PET-OMat-S+D3(BJ) (machine-learned potential) gives InGaAs2 (#65) a formation energy per atom of -0.14 eV atom⁻¹.

GGA-PBEsol predicts that WRh2 (0 1 0) (#62) (4.3 Å film) has an E_surf of 2.82 J/m2.

GGA-PBEsol predicts that HfNiAuAl (#164) has a volume of 16.0 A^3/atom.

r2SCAN meta-GGA gives a neutral Ti monovacancy in MgHfTi2C (#123) (30-atom cell) an average outward breathing displacement of the defect's nearest neighbours of 0.080 Å and a largest host-atom relaxation distance of 0.081 Å.